Simulation summary

Within rev-vdW-DF2, the reaction RuCl2(CO)3(g) + 1/2 N2H4(g) → Ru(s) + 3 CO(g) + 1/2 N2(g) + 2 HCl(g) (remark: this method missed its lab check, putting depositions too far uphill) is found to have an electronic reaction energy of 2.12 eV, a reaction free energy with each gas at 1 bar (200 °C) of -0.87 eV, a reaction free energy with each gas at 1 bar (300 °C) of -1.41 eV and a reaction free energy with each gas at 1 bar (400 °C) of -1.94 eV. Within r²SCAN, an In atom (with a share of the trapped electrons; neighbours O at 2.16, 2.22, 2.23 and 2.34 Å; nearest metal Zn at 2.61 Å; 1.88 Å from the defect) at an O vacancy holding one H (charge -1; as H on metal; the missing O was bonded to 2 In and 1 Ga; nearest metals Zn at 1.5 Å, In at 1.9 Å, Zn at 2.1 Å, Zn at 2.6 Å and Ga at 3.0 Å) in amorphous InGaZnO4 (cooled at 270 K/ps) (remark: not checked against measurements; a learned potential made the glass; metals trap two of the electrons, and in HSE06 such forms are almost never as stable as charge +1; includes a lasting rearrangement of the glass; without the cell's charged background, about 0.2 eV higher per unit of positive charge; with the core hole its sign may differ) is found to have an initial-state In 1s binding-energy shift (relative to its element's mean in the defect-free film) of 0.40 eV and an initial-state In 1s binding-energy shift (relative to the same atom without the defect) of 0.34 eV. the Ta_4 cluster on a 1T-HfS2 monolayer (lowest heaped or upright form) was studied in r2SCAN+rVV10, where its shortest Ta-Ta distance within the cluster equals 2.60 Å, its shortest distance to a surface S atom equals 2.46 Å, its net Bader charge on the cluster equals 2.23 e, its net Hirshfeld spin moment on the cluster equals 1.3 μB and its adhesion energy against the free cluster frozen in this shape (positive if bound) equals 6.86 eV. Sb_{Y} in cubic Y2O3 (charge 0, on the Y site with 6 O at 2.28 Å, atom: O with 3 Y at 2.17 to 2.26 Å and 1 Sb at 2.52 Å, 2.5 Å from the defect) was studied in r2SCAN ΔSCF (remark: such values missed their lab check), where its core-level O 1s binding-energy shift (relative to the perfect crystal) equals -0.42 eV, its initial-state part of the O 1s shift (relative to the perfect crystal) equals -0.20 eV and its final-state (screening) part of the O 1s shift (relative to the perfect crystal) equals -0.22 eV. Within DD-r2SCAN, O on N's site next to Si on N's site in β-Si3N4 (P63/m) (in its lowest form at each charge) (remark: not checked against measurements) is found to have a relaxation volume (charge -1, Fermi level at the valence band top) of 16.6 Å³ and a relaxation volume (charge -1, Fermi level at the conduction band bottom) of 14.4 Å³. Ti_{Ga} in cubic GaP was studied in DD-RSH-CAM (remark: this method missed its lab check), where its highest stable charge equals 1 e and its lowest stable charge equals -1 e. Sn_{Hf} in monoclinic HfO2 (in its lowest form at each charge) was studied in HSE06 (remark: not checked against measurements), where its transition level above the valence band top at a hydrostatic volume change of -1.5% (0/-2) equals 4.690 eV, its transition level above the valence band top at a hydrostatic volume change of +1.5% (0/-2) equals 4.397 eV, its transition level above the valence band top at +2% biaxial strain in the (001) plane (0/-2) equals 4.227 eV, its transition level above the valence band top at -1% strain under uniaxial stress along [100] (0/-2) equals 4.620 eV and its transition level above the valence band top at +1% strain under uniaxial stress along [100] (0/-2) equals 4.453 eV. Vacancy-mediated Cu diffusion in trigonal Ta2N (P-31m) (on Ta's site, paired with a vacancy of Ta) was studied in r²SCAN, where its Bader charge of Cu (at the transition state) equals -0.25 e, its magnetic moment of Cu (at the transition state) equals 0.0 μB, its relaxation volume (at the transition state) equals -2.9 Å³, its shortest Cu-N distance (at the transition state) equals 2.11 Å and its shortest Cu-Ta distance (at the transition state) equals 2.62 Å.